crystal; case; functional; remark; charge state with minimum formation energy at the Si0.75Ge0.25 VBM [e]; lowest-energy charge state with the Fermi level at the Si0.75Ge0.25 CBM [e]
Pt on Si's site near the interface of pseudomorphic Si0.75Ge0.25 on Si(001); 1.9 Å into the Si from interface 1, at a site bonded to 4 Si; TASK; "one site in one model; shallow levels aren't counted"; 0.00; -1
regular Si-Si bond + H, near the SiO2/Si0.75Ge0.25(001) interface (Si0.75Ge0.25 strained to Si); 1.6 Å deep in Si0.75Ge0.25, measured from interface 1; HISS; "one site in one model; shallow levels aren't counted; its depth differs with its charge"; 1; -1